{"compound": "ordered GeTe0.5Se0.5", "space_group": "#160", "method": "GW (G0W0@HSE06)", "theoretical minimum direct band gap [eV]": 1.59, "QP renormalization factor Z_VBM": 0.78, "quasiparticle residue at the bottom of the conduction band": 0.79, "theoretical Eg^SOC [eV]": 0.43, "theoretical Eg^dir (with SOC) [eV]": 1.47}
{"compound": "KWF5", "space_group": "#15", "method": "DFT-HSE06", "theoretical minimum direct band gap [eV]": 2.60}